Calculations on a (110)-oriented C2TiV surface (P4/mmm, no. 123) (4.2-Å-thick slab) with r²SCAN yield a density of states within about 0.2 eV of the Fermi level of 0.415 states/eV per atom. With r²SCAN, we obtain for the (110) surface of TiGeSi (F222) (4.2 Å film) (remark: doubtful) a work function of 3.81 eV.